First-principles data

## orthorhombic SrY8 intermetallic (Fmmm, No. 69)
DFT-r2SCAN results
Sr 4d contribution to N(E_F) in states per eV per Sr atom: 0.72
Y 4d contribution to N(E_F) in states per eV per Y atom: 0.95

## orthorhombic Sr3Ag4Sb4 (strontium silver antimonide) (Immm, No. 71)
r2SCAN+rVV10 results
stiffness matrix element C44: 30.5 GPa
stiffness matrix element C55: 25.6 GPa
stiffness matrix element C66: 39.4 GPa